First-principles data

When a Si dangling bond (backed by three Si, a centre of the Pb family) near the interface of Si(110)/SiO2 interface (0.8 Å into the Si from interface 2, total charge 0, reaction: Si• + H2 → Si-H + H) is calculated with RPBE (remark: one path at one site in one model; the same calculation in HSE06 missed its lab check), the ΔE_rxn (separated reactants → separated products) is 1.48 eV.

When a N3≡Ga• dangling bond near the Si3N4/GaN polar-face interfaces (0.6 Å into the GaN from interface 1, the Ga face, (0001), of GaN against Si3N4, total charge 0, reaction: Ga• + HF → Ga-F + H) is calculated with HSE06 (remark: one path at one site in one model; an end point may not be fully relaxed; not checked against measurements), the ΔE_rxn (separated reactants → separated products) is 0.35 eV.